{"formula": "bond scission of adsorbed AlCl2 that gives AlCl* and Cl* on molybdenum (110)", "xc": "r2SCAN+rVV10//rev-vdW-DF2", "remark": "the same calculation in rev-vdW-DF2 missed its lab check", "forward activation barrier from the adsorbed reactant [eV]": 0.04}
{"formula": "the reaction CH2NH2* → CH2* + NH2* on Co(0001)", "xc": "rev-vdW-DF2", "remark": "this method missed its lab check", "forward activation barrier from the adsorbed reactant [eV]": 0.93}
{"formula": "Ru(CH2CHCHCH2)* → Ru(CH2CHCHCH)* + H* on Ru(0001) precovered with 11.8 O/nm²", "case": "1.02 nm² surface supercell", "xc": "optB88-vdW//rev-vdW-DF2", "remark": "the same calculation in rev-vdW-DF2 missed its lab check on clean surfaces' barriers; the barrier may be too high, as the path starts above the reactants' lowest state", "forward activation barrier from the adsorbed reactant [eV]": 1.47, "Ea of the reverse step, with the products adsorbed apart as the reference [eV]": 0.59}
{"formula": "elementary step SiH3* → SiH2* + H* on the Si-terminated (011) surface of MnP-type RhSi (axes b < a < c)", "xc": "RPBE//rev-vdW-DF2", "forward activation barrier from the adsorbed reactant [eV]": 0.20}
{"formula": "elementary reaction Ta(CH3CH(CH2)CH3)(CH3)3Cl* → Ta(CH3)3Cl* + CH3CH(CH2)CH3* on the Al termination of Al3Ta(110)", "xc": "optB88-vdW//rev-vdW-DF2", "remark": "the same calculation in rev-vdW-DF2 missed its lab check", "forward activation barrier from the adsorbed reactant [eV]": 0.44}
{"formula": "the reaction SiClF3* → SiF3* + Cl* on Si-terminated IrSi(011) (axes b < a < c)", "xc": "r2SCAN+rVV10//rev-vdW-DF2", "remark": "the same calculation in rev-vdW-DF2 missed its lab check", "forward activation barrier from the adsorbed reactant [eV]": 0.54, "saddle-point energy with respect to the gaseous reactant [eV]": 0.14}
{"formula": "reaction Ti(NH2)CpCl3* → TiCpCl3* + NH2* on N/Ti-terminated TiN(100)", "xc": "optB88-vdW//rev-vdW-DF2", "remark": "the same calculation in rev-vdW-DF2 missed its lab check", "forward activation barrier from the adsorbed reactant [eV]": 1.37}
{"formula": "the reaction CH2CO* → CH2* + CO* on Rh(111)", "xc": "optB88-vdW//rev-vdW-DF2", "remark": "the same calculation in rev-vdW-DF2 missed its lab check", "forward activation barrier from the adsorbed reactant [eV]": 0.57, "saddle-point energy with respect to the gaseous reactant [eV]": -1.14}
{"formula": "*CH3NH2 → *CH3NH + *H on Al3Ti(110) (Al-terminated)", "xc": "optB88-vdW//rev-vdW-DF2", "remark": "the same calculation in rev-vdW-DF2 missed its lab check", "forward activation barrier from the adsorbed reactant [eV]": 1.19, "saddle-point energy with respect to the gaseous reactant [eV]": 0.13}
{"formula": "elementary step AlH2Cl* → AlH2* + Cl* at the Al/Sc-terminated (111) surface of Al3Sc", "xc": "rev-vdW-DF2", "remark": "this method missed its lab check; the saddle has no imaginary mode on a rigid slab", "forward activation barrier from the adsorbed reactant [eV]": 0.04, "saddle-point energy with respect to the gaseous reactant [eV]": -1.67}
{"formula": "CH2NH2(ads) → CH2(ads) + NH2(ads) on NbSi2(10-12) with Si termination", "xc": "optB88-vdW//rev-vdW-DF2", "remark": "the same calculation in rev-vdW-DF2 missed its lab check", "forward activation barrier from the adsorbed reactant [eV]": 1.30}
{"formula": "elementary step NiCl2* → NiCl* + Cl* at the Al/Ni-terminated (110) surface of NiAl", "xc": "r2SCAN+rVV10//rev-vdW-DF2", "remark": "the same calculation in rev-vdW-DF2 missed its lab check", "forward activation barrier from the adsorbed reactant [eV]": 0.20, "saddle-point energy with respect to the gaseous reactant [eV]": -2.56}
{"formula": "dissociation of adsorbed SiBr3N(CH3)2 into adsorbed N(CH3)2 and SiBr3 on Si-terminated C49 TiSi2(021) (lattice parameters a < c < b)", "xc": "rev-vdW-DF2", "remark": "this method missed its lab check; only an estimate, as no saddle converged", "forward activation barrier from the adsorbed reactant [eV]": 1.33, "saddle-point energy with respect to the gaseous reactant [eV]": 0.59}
{"formula": "Ta(CH3)2Cl(ads) → Ta(CH3)Cl(ads) + CH3(ads) on ε-TaN(10-11) (N termination)", "xc": "optB88-vdW//rev-vdW-DF2", "remark": "the same calculation in rev-vdW-DF2 missed its lab check", "forward activation barrier from the adsorbed reactant [eV]": 0.22}
{"formula": "elementary step CH3CH2CH2* → CH3CHCH2* + H* at the Al/Rh-terminated (110) surface of RhAl", "xc": "r2SCAN+rVV10//rev-vdW-DF2", "remark": "the same calculation in rev-vdW-DF2 missed its lab check", "forward activation barrier from the adsorbed reactant [eV]": 0.46}
{"formula": "elementary step *SiHOC(CH3)(CHC(CH3)(O)) → *SiOC(CH3)(CHC(CH3)(O)) + *H on the Si termination of PtSi(011) (cell axes b < a < c)", "xc": "optB88-vdW//rev-vdW-DF2", "remark": "the same calculation in rev-vdW-DF2 missed its lab check", "forward activation barrier from the adsorbed reactant [eV]": 0.62}